First-principles data

HSEsol gives Co2GaGe (space group Fm-3m) (+4.5% biaxial strain in the (001) plane, other dimensions held) a calculated E_gap of 0.00 eV.
N12-SX predicts that triclinic SO2 (space group P1, #1) has a calculated E_gap of 4.51 eV.
OFR2 predicts that rhombohedral MgPb3Se2Te2 (space group R3m, #160) (constrained to the Pb3CdSe2Te2 lattice) has a calculated E_gap of 0.75 eV.
PET-OMAD-S (machine-learned potential) predicts that cubic Al2CuPd (space group Fm-3m, #225) has an atomic volume of 13.5 Å3/atom.
TM predicts that monoclinic Pb2AgYS4 (space group P2/m, #10) (constrained to the YAgSn2S4 lattice) has a calculated E_gap of 0.94 eV.
MACE-MPA-0 (machine-learned potential) predicts that trigonal Al2Ga3Lu (space group P-3m1, #164) (remark: without LO-TO splitting) has a top zone-centre optical mode of 229 cm⁻¹.
HSE06 predicts that hexagonal SiO2 (space group P6322, #182) (+2.4% uniaxial deformation along [0001], cell otherwise fixed) has a mean nearest-neighbour distance of 1.613 angstrom, a shortest O–X distance (X in the first shell) of 1.612 angstrom and a maximum first-shell O–neighbour separation r_max of 1.621 angstrom.
PBEsol predicts that trigonal Ga6P2AsSb3 (space group P3m1, #156) (under uniaxial strain of +1.2% in the [0001] direction) (remark: without LO-TO splitting) has a top zone-centre optical mode of 344 cm⁻¹.
r2SCAN predicts that monoclinic Zn2Cd3STe4 (space group Cm, #8) (-3.6% isotropic strain within the (010) plane) has a softest optical mode frequency at q = 0 (negative if unstable) of 30.04 cm⁻¹.
PBEsol predicts that 3R-CuLaO2 (under uniaxial strain of +3% in the [11-20] direction) has a ΔE vs. the undeformed cell of 5.600 meV atom⁻¹ and a tension-positive uniaxial stress of 3.487 GPa.
r2SCAN+rVV10 gives rhombohedral Sc4Ba3O9 (space group R-3, #148) a calculated E_gap of 4.07 eV.
r2SCAN predicts that L12 SnPt3 (-0.5% isotropic strain within the (111) plane) (remark: without LO-TO splitting) has a top zone-centre optical mode of 174 cm⁻¹.
r2SCAN predicts that Mn3Pt2 (space group P4/mmm) (remark: not the ground state; doubtful) has a bulk modulus B_0 of 147 GPa.
HISS gives orthorhombic Li4W3Ta3 (space group Amm2, #38) an average DOS within approximately ±0.4 eV of the Fermi level of 0.558 states/eV per atom.
BEEF-vdW gives monoclinic BeHgS2 (space group Cm, #8) a calculated minimum direct band gap of 1.095 eV.
rigid-ion Morse (force field) gives cubic TiMg6O8 (space group Fm-3m, #225) (under uniaxial strain of +1.5% in the [001] direction) an atomic volume of 10.4 Å3/atom.